CaPdCuP2 [I-4m2, #119] by HSE06 => calculated band-gap energy 0.0 eV
Ti3Ir2Ga3 [P-62m, #189] by LDA (VWN) => electronic density of states near the Fermi level (within about 0.2 eV) 0.439 states/eV per atom
Mg2PbZnSe4 [I-42m, #121] by GLLB-SC => electron effective mass 0.60 m_0
BaLaCuSe3 [Cmcm, #63] by r2SCAN => E_form -1.9 eV/atom
AgCuAu2 [Pmm2, #25] by r2SCAN => electronic density of states near the Fermi level (within about 0.2 eV) 0.282 states/eV per atom, average Fermi velocity 10.94 10⁵ m/s, Drude ħω_p (rms average over x, y and z) 7.899 eV, orientationally averaged ρλ figure of merit 9.880 10⁻¹⁶ Ω m²
BaInGeH [P3m1, #156] by HISS => calculated E_g (direct) 1.133 eV, direction-averaged hole mass m_h (harmonic mean) 0.124 m_0, Voigt–Reuss–Hill shear modulus 35.03 GPa, Young's modulus (Voigt–Reuss–Hill average) 83.38 GPa, elastic stiffness c11 118.1 GPa, elastic stiffness c12 29.99 GPa
gallium orthoniobate (GaNbO4) [F-43m, #216] by PBEsol => calculated E_g (direct) 5.121 eV
Cd2Al2O5 [Ima2, #46] by AM05 (remark: doubtful) => one-third of the trace of the high-frequency dielectric tensor 4.278, direction-averaged n(0) 2.068
NbAu6Ga [P4/mmm] by MACE-MPA-0 (machine-learned potential) => atomic volume 18 Å³ per atom
Cu2CdGeSTe3 [Cm, #8] by r2SCAN => calculated E_g (direct) 0.231 eV
ordered Hg0.25Zn0.75S0.75Te0.25 [R3m, #160] by HSE06 => atomic volume 23 Å³ per atom
GaBNAs [P-6m2] by r²SCAN+D3(BJ) => E_form 0.1 eV/atom
wurtzite GaP [P63mc] by PBEsol => lowest ω_opt(Γ) (< 0 if imaginary) 73.33 cm-1
CaCoCu2O4 [P4/mmm, #123] by r2SCAN => magnetic moment 0.3 Bohr magnetons per atom
SrLa2Se2F4 [I4/mmm] by r²SCAN+D3(BJ) => direction-averaged hole mass m_h (harmonic mean) 0.563 m_0
Sc4CS2 [Cmmm, #65], keeping the Y4CS2 lattice by optB88-vdW => calculated band-gap energy 0.0 eV
ZnSiN2 [I-42d] by SOGGA => elastic stiffness c13 172.1 GPa, elastic stiffness c33 303.3 GPa, elastic stiffness c44 169.7 GPa, VRH Poisson's ratio 0.267, polycrystalline longitudinal sound velocity 8.665 km/s, polycrystalline shear wave velocity 4.888 km/s
NbPtCu4 [F-43m, #216], +1.6% biaxial strain parallel to (110), zero out-of-plane strain by r2SCAN (remark: without LO-TO splitting) => maximum zone-center phonon frequency (no LO-TO splitting) 358 cm-1
greenockite (cadmium(II) sulfide) by HISS+SOC => calculated band-gap energy 2.7 eV [lab value: band gap = 2.42 eV (bulk)]
Al2SnS [I-42d, #122] by PET-OMAD-S (machine-learned potential) => E_form -0.3 eV/atom
Ti2AlN [R-3m, #166] by PBEsol => ρλ figure of merit for basal-plane transport 16.37 10⁻¹⁶ Ω m², ρ_0λ along c 14.29 10⁻¹⁶ Ω m²
L12 Au3Cu, [111] axis strained by -4.5%, remaining dimensions unchanged by EAM (force field) => energy difference ΔE with respect to the unstrained lattice 31.42 meV atom⁻¹, uniaxial normal stress (compression negative) -15.45 GPa
NaLi2VO4 [I-42m] by PET-MAD-S 1.6 (machine-learned potential) => bulk modulus 58 GPa
B2 MnRh by SCAN+rVV10 => electronic density of states near the Fermi level (within about 0.2 eV) 0.774 states/eV per atom, average Fermi velocity 4.204 10⁵ m/s, DOS spin polarization near E_F 73.09 %, maximum site-projected spin moment 3.689 μ_B [lab value: MnRh (tetragonal CuAu (L1_0) type, P4/mmm): ordered moment = 2.3 μB (for Mn, 77 K, neutron diffraction)]